Cu2HgSiSSe3 (010) [Cm], 12.0 Å thick film; r2SCAN+D3(BJ)+SOC (remark: doubtful: it includes the strain energy of another functional's geometry); surface energy per unit area 0.63 J m-2
Ta4NbW (110) [P4/mmm], 9.2 Å thick film; HSE06 (remark: doubtful: it includes the strain energy of another functional's geometry); surface energy per unit area 2.64 J m-2
CaZnO2 (10-10) [P3_121], 6.3 Å thick film; PBEsol; surface energy per unit area 0.99 J m-2
U2Pd2Sn [P4/mbm], (100) surface, 7.4 Å film; PET-OMat-S (machine-learned potential); surface energy per unit area 1.25 J m-2
Ti2CAs (11-20) [R-3m], 7.9 Å thick film; PBEsol; surface energy per unit area 2.08 J m-2
TaNb2Si2 [P4/mbm], (100) surface, 13.4 Å film; r2SCAN+SOC; surface energy per unit area 2.59 J m-2
ordered LiBr0.5I0.5 (110) [I-42d], 8.6 Å thick film; PBEsol; surface energy per unit area 0.17 J m-2
TaIrSi (001) [Pnma], 14.5 Å thick film; PBEsol; surface energy per unit area 3.20 J m-2
Ag4Cu (100) [C2/m], 9.4 Å thick film; HSE06 (remark: doubtful: it includes the strain energy of another functional's geometry); surface energy per unit area 0.98 J m-2
full-Heusler Ba2AuSb (110), 11.5 Å thick film; PBEsol; surface energy per unit area 0.49 J m-2
Sr3CoC3N3 (0001) [P6_3/m], 5.3 Å thick film; r2SCAN+rVV10; surface energy per unit area 0.78 J m-2
PtZnIn (110) [F-43m], 8.7 Å thick film; r2SCAN+SOC (remark: doubtful: it includes the strain energy of another functional's geometry); surface energy per unit area 1.00 J m-2
Nb3WC4 [R-3m], (11-20) surface, 6.3 Å film; PBEsol; surface energy per unit area 3.15 J m-2
MgCu2SiSe4 (100) [I-42m], 14.2 Å thick film; PET-OMat-S (machine-learned potential); surface energy per unit area 0.66 J m-2
Sc2Cu2Bi (101) [P4/mbm], 6.7 Å thick film; r²SCAN; surface energy per unit area 1.23 J m-2
HfTaC2 (110) [P4/nmm], 6.8 Å thick film; MACE-MPA-0 (machine-learned potential); surface energy per unit area 1.95 J m-2